According to r2SCAN, Bi1 K1 S1 Se1 in P2/m, monoclinic has an E − E(R3m order, 33% unlike pairs) of 7.916 meV per atom.
According to LDA, Bi1 K1 S1 Te1 in P2<sub>1</sub>/m, monoclinic has an E − E(R3m order, 33% unlike pairs) of 9.940 meV per atom.